rev-vdW-DF2 predicts that the V_Si^{0} defect (site 5 of 6) in trigonal Ge9Si6Sn (P3m1, no. 156) (supercell of 48 atoms) has a computed gap between the highest occupied and lowest unoccupied levels of 0.000 eV.
DFT-PBEsol predicts that rhombohedral Ge7Si6Sn (R3, no. 146) has a unit-cell edge length a of 10.50 Å and a c of 9.717 Å.
PBE+D3(BJ) gives a sheet of NbSeSBr2 (C2/m) (2 layers) a cleavage energy of 0.30 J m-2.
HSE06@PBE gives the Hf_Zr^{0} defect in tetragonal HfO4Zr (P-4m2, no. 115) (+1% biaxial strain in the (001) plane, 24-atom supercell) a computed largest gap near EF of 6.153 eV and a computed gap between the highest occupied and lowest unoccupied levels of 6.153 eV.